Simulation summary

Crystal; Space group; Functional; Interband imaginary permittivity ε″ at 0.5 eV; Interband imaginary permittivity ε″ at 0.75 eV; Interband imaginary permittivity ε″ at 1 eV; Interband imaginary permittivity ε″ at 1.25 eV; Interband imaginary permittivity ε″ at 1.5 eV; Interband imaginary permittivity ε″ at 2 eV
Ba6Ir2Au; P-31m; r²SCAN; 27; 14; 14; 13; 11; 8.4
TaNbSb4 (tantalum niobium antimonide); Cm; r²SCAN; 23; 20; 16; 15; 15; 20